First-principles data

a-In–Ga–Zn–O with cation ratio In:Ga:Zn = 1:4:1, O atom (neighbours Ga at 1.91 Å (which has 4 O), Ga at 1.94 Å (5 O), Ga at 2.04 Å (5 O), In at 2.51 Å (6 O); 2.64 Å from the defect) at an O vacancy holding one H (charge +1; as H on metal; the missing O was bonded to 2 Ga; nearest metals Ga at 1.8 Å, Ga at 2.4 Å, Zn at 2.7 Å, Ga at 2.9 Å and Zn at 3.0 Å); LAK on r2SCAN geometries (remark: such values missed their lab check; a learned potential made the glass); quadrupole coupling C_Q of ¹⁷O: 3.73 MHz; field-gradient asymmetry η: 0.77
reaction AlCl* + H* → Al* + HCl* on Al/Cu-terminated θ-CuAl2(101); harmonic transition-state theory on rev-vdW-DF2 (remark: this method missed its lab check on barriers); log10 of the forward rate constant in s⁻¹ (200 °C, per site at unit coverages): -4.1; log10 of the forward rate constant in s⁻¹ (300 °C, per site at unit coverages): -1.1; log10 of the forward rate constant in s⁻¹ (400 °C, per site at unit coverages): 1.1; log10 of the backward rate constant in s⁻¹ (300 °C, per site at unit coverages): 11.5
reaction Ir(cod)(Cp)* + O* → Ir(cod)* + cyclo[CH(O)CHCHCHCH]* on Ir(211), cod: 1,5-cyclooctadiene; harmonic transition-state theory on RPBE//rev-vdW-DF2 (remark: an adsorbate's ring lies on the surface, and has nearly left its metal; the saddle is only one stage's, and another may be higher; the barrier may be far too high, as the path may not begin at the reactant's lowest pose; DFT didn't follow the whole path); log10 of the forward rate constant in s⁻¹ (200 °C, per site at unit coverages): -17.5; log10 of the forward rate constant in s⁻¹ (300 °C, per site at unit coverages): -12.4; log10 of the forward rate constant in s⁻¹ (400 °C, per site at unit coverages): -8.8
elementary step SiCl₄* → SiCl₃* + Cl* on CoSi₂(111) (Si termination) with PF₃ pre-adsorbed at 1.8 per nm², periodic surface cell of 1.12 square nanometres; harmonic transition-state theory on optB88-vdW//rev-vdW-DF2 (remark: the same calculation in rev-vdW-DF2 missed its lab check on clean surfaces' barriers; may be too fast, as any rise to the separated fragments isn't counted); log10 of the forward rate constant in s⁻¹ (200 °C): -1.5; log10 of the forward rate constant in s⁻¹ (300 °C): 1.0; log10 of the forward rate constant in s⁻¹ (400 °C): 2.7; log10 of the reaction probability per collision from the gas (300 °C, if the layer doesn't block it): -9.4